GGA-PBEsol run on ordered Ba0.5Sr0.5Hf0.5Ti0.5O3 [#8], +2% uniaxial deformation along [001] finished: calculated Eg (direct) = 2.400 eV